compound	symmetry	system	functional	remark	result
Br6 Cd1 Mn2	P-31m	-	LDA	doubtful: it includes the strain energy of another functional's geometry	energy of formation -0.9 eV per atom
Au3 Bi1 Sn2	P21/m	(100)-oriented surface, 14.4-Å-thick slab	HSE	-	work function 4.3 eV
Fe1 Nb3 Zr2	R-3m	-	r²SCAN	-	volume 19 Å³ per atom
Al3 As2 Ga1 Sb2	P3m1	Cd_Ga, 1 in every 4 substituted	HSE	-	computed widest gap near the Fermi level 0.555 eV; computed gap between filled and empty levels 0.000 eV